* Sc2FePt [Fm-3m], Ni substituting for Fe, 1 in 8: DFT-PBEsol cell parameter a 6.340 Å, ⟨d⟩ from the doped site to its 8 NNs 2.765 Å, ΔV$_{atom}$/V$_{atom}$ 0.667 %
* hexagonal ScPtNiGa [#186], (10$\bar{1}$0)-oriented surface, slab thickness = 3.6 Å: DFT-r2SCAN mean nearest-neighbour distance 2.420 Å, slab thickness between the outermost nuclei 2.106 Å, separation of the closest pair of atoms 2.374 Å
* monoclinic HgIn$_2$PbCl$_4$ [#12], (010)-oriented surface, slab thickness = 10.8 Å: DFT-HSE06 electron affinity 3.07 eV
* Ba3La4O9 [R3], Lu substituting for La (site 4 of 4), 1 in 8: DSH theoretical maximum bandgap in the neighbourhood of the Fermi energy 5.763 eV, theoretical energy separation between the highest filled and lowest empty states 5.763 eV
* beta′-Mg$_9$Si$_5$, iridium replacing silicon (site 1 of 3), site fraction 1/10: DFT-r2SCAN cell parameter a 7.187 Å, c-axis length 12.08 Å, ⟨d⟩ from the doped site to its 9 NNs 2.692 Å, ΔV$_{atom}$/V$_{atom}$ -0.424 %
* In2TeSe [P-3m1], sheet, 2 layers: r²SCAN+D3(BJ) mean nearest-neighbour distance 2.741 Å, vertical distance between the top and bottom atoms 14.32 Å, average interlayer distance d 9.022 Å
* monoclinic Ag$_2$Sn [#12]: DFT-PBEsol DOS within ~0.4 eV of E$_F$ 0.325 states/eV per atom
* hexagonal Y$_3$PtAl$_3$Si$_2$ [#189], (10$\bar{1}$0)-oriented surface, slab thickness = 5.9 Å: DFT (LDA) (remark: doubtful: it includes the strain energy of another functional's geometry) surface energy per unit area 1.49 J m-2
* monoclinic LiHSe [#9], neutral missing lithium atom, 72-atom simulation cell, with respect to the elemental phases: MS-PBEl (remark: doubtful: it includes the strain energy of another functional's geometry) formation energy E$_f$ 3.61 eV
* rhombohedral AlBN$_2$ [#160], (11$\bar{2}$0)-oriented surface, slab thickness = 8.5 Å: SCAN+rVV10 electron affinity 2.33 eV
* tetragonal Ni$_2$Si$_3$ [#116]: MACE-MPA-0 (machine-learned potential) E$_f$ -0.20 eV atom⁻¹
* cubic IrPdCuGa [#216], (110)-oriented surface, slab thickness = 10.6 Å: optB88-vdW DOS within ~0.2 eV of E$_F$ 0.560 states/eV per atom
* TaPt3Se6Te2 [P3m1], neutral Se vacancy (site 1 of 6), 36-atom cell, from the pure elements: r²SCAN+D3(BJ) formation energy E$_f$ 2.68 eV
* rhombohedral Fe$_6$Ga [#166], (0001)-oriented surface, slab thickness = 5.7 Å: DFT-PBEsol theoretical band gap 0.00 eV
* La2GaAl5 [Amm2], (010) surface, 6.6 Å film: DFT-PBEsol DOS within ~0.2 eV of E$_F$ 0.796 states/eV per atom
* orthorhombic TaNbFe$_2$B$_2$ [#38], neutral missing boron atom (site 1 of 2), 30-atom simulation cell, with respect to the elemental phases: DFT-r2SCAN formation energy E$_f$ 2.96 eV